Ti2VC3 in Immm | r²SCAN | imaginary part of the dielectric constant due to interband transitions at 3 eV: 19 | imaginary part of the dielectric constant due to interband transitions at 5 eV: 11
MgWF$_{6}$ in No. 148 | HSE | maximum magnitude of the atomic-sphere moment μ(W): 0.96 μ_B
In$_{4}$SnTe$_{3}$ in No. 140 | r2SCAN+rVV10 | DOS at the Fermi level: 0.068 per eV per atom
Nd3MnAlS7 in P63 | r²SCAN (remark: 4f levels left out; 4f moments left out) | pressure derivative of the band gap: -1.2 meV/GPa | theoretical band gap volume deformation potential: 0.08 eV | theoretical volume deformation potential of the minimum direct band gap: 0.42 eV | volume scaling exponent of the magnetic moment: 0.17 | bulk modulus: 61.1 GPa
CsPaUO$_{6}$ in No. 74 | r²SCAN | formation energy per atom: -3.35 eV/atom
Hf2CrCo3 in R-3m | r²SCAN | volume scaling exponent of the magnetic moment: 2.53 | bulk modulus: 141 GPa
Mn3Cr3Te8 in R-3m | r2SCAN+rVV10 | ρλ figure of merit along the worst transport axis: 138 ×10⁻¹⁶ Ω m² | spin polarization P of the electric current: 100 %
Ca$_{2}$NbPt$_{3}$Ge$_{4}$ in No. 115 | r²SCAN | DOS at the Fermi level: 0.38 per eV per atom
Y$_{3}$CoAg in No. 2 | r²SCAN | formation energy per atom: -0.12 eV/atom
Ti$_{4}$BiN in No. 63 | r²SCAN | ρλ figure of merit along the worst transport axis: 50.9 ×10⁻¹⁶ Ω m²
Sr$_{4}$N$_{2}$S in No. 63 | r2SCAN shifted to the HSE06 gap | refractive index along the a axis at 589 nm: 2.58 | refractive index along the b axis at 589 nm: 2.77 | n$_{c}$(589 nm): 3.03
Cr$_{2}$UO$_{6}$ in No. 162 | r2SCAN+U | shear elastic modulus: 88.9 GPa | Young's modulus (Y): 235 GPa | Poisson ratio: 0.32 | mass density: 7.25 g/cm3 | bulk modulus: 219 GPa | universal anisotropy index A^U: 0.28 [experimental value: Cr2UO6 (phase not stated): density 7.31 g/cm³ (calculated from X-ray cell, powder X-ray diffraction)]
Ba$_{2}$Pt$_{4}$ZnGe$_{3}$ in No. 115 | r²SCAN | plasma energy ħω_p: 4.18 eV | Fermi-surface rms average of v$_{F}$: 4.92 ×10⁵ m/s | ρ$_{0}$ × λ: 15.4 ×10⁻¹⁶ Ω m² | minimum unscreened plasma frequency: 3.21 eV | max. plasma freq.: 4.59 eV | resistivity scaling figure of merit ρλ for the best axis: 12.8 ×10⁻¹⁶ Ω m²
CaY$_{3}$Mg$_{8}$ in No. 156 | r²SCAN | shear elastic modulus: 26.9 GPa | Young's modulus (Y): 66.2 GPa | Poisson ratio: 0.23 | mass density: 2.61 g/cm3 | bulk modulus: 41.2 GPa | universal anisotropy index A^U: 0.13
Zr$_{8}$In$_{2}$C$_{3}$N$_{3}$ in No. 164 | r²SCAN | avg. Bader vol. (Zr): 13.1 Å³ | avg. Bader vol. (In): 28.3 Å³ | avg. Bader vol. (C): 14.5 Å³ | avg. Bader vol. (N): 12.9 Å³
Na2Ag3Br8 in C2/m | r2SCAN+rVV10 | spin polarization P of the electric current: 3 %